First-principles data

Compound; Space group; Theory; Remark; Highest phonon wavenumber at q = 0 (without LO–TO splitting) [cm-1]
tetragonal GdSeF; P4/nmm; SevenNet-l3i5+D3(BJ) (machine-learned potential); without LO-TO splitting; 290